First-principles data

Q: What does r²SCAN+rVV10 with HSE06 band edges give for a Pt interstitial defect in rhombohedral indium monoselenide (remark: a lower state may be missing; a charge may not be stable)?
A: The highest stable charge is 1 e and the lowest stable charge is 0.00 e.

Task: estimate the DD-RSH-CAM result for a F interstitial defect in zincblende cadmium telluride (remark: a lower state may be missing; this method missed its lab check).
Answer: highest stable charge 1 e and lowest stable charge -1 e